Computed values

According to r²SCAN, Sr2Mg2Al15 [R-3m] has an ε_2^inter(0.5 eV) of 203, an ε_2^inter(0.75 eV) of 99, an ε_2^inter(1 eV) of 69, an ε_2^inter(1.25 eV) of 51, an ε_2^inter(1.5 eV) of 43 and an ε_2^inter(2 eV) of 29.
According to r²SCAN, MgPtIn [P-62m] has a mean Bader charge on magnesium atoms of 1.59 e, a mean Bader charge on platinum atoms of -1.99 e and a mean Bader charge on indium atoms of 0.40 e.
At the r²SCAN level, ScMgRh [I4mm] shows an ε_2^inter(3 eV) of 14 and an ε_2^inter(5 eV) of 8.5.
At the r²SCAN level, PtCuZnGa [F-43m] shows a Pt 5d PDOS per atom integrated over occupied states of 9.2, an E_F-referenced center of mass of the occupied Pt 5d partial DOS of -3.98 eV, a Cu 3d PDOS per atom integrated over occupied states of 9.8, an E_F-referenced center of mass of the occupied Cu 3d partial DOS of -3.45 eV, a Zn 3d PDOS per atom integrated over occupied states of 10 and an E_F-referenced center of mass of the occupied Zn 3d partial DOS of -7.89 eV.